Computed values

Formula, Symmetry, Case, Functional, Vacuum work function [eV]
Ti₃CuGa₃, #12, "(100) slab, 9.8 Å thick", DFT-HSE06, 3.78